Within r2SCAN+rVV10, a surface Cu atom (bonded to 9 Cu, and to C of the adsorbate; 0.1 Å above the adsorbate-free surface's top heavy atom; one of 3 alike) beside the adsorbed product of the step Me* → CH2* + H* (earlier: Me is adsorbed alone) on bare Cu(111) slab (coverage 1.14 × 10¹⁴ cm⁻²) (remark: the product may have lower forms) is found to have a shortest Cu–Cu bond of 2.49 Å, a longest Cu–Cu bond of 2.62 Å and a surface–adsorbate Cu–C bond length of 2.01 Å.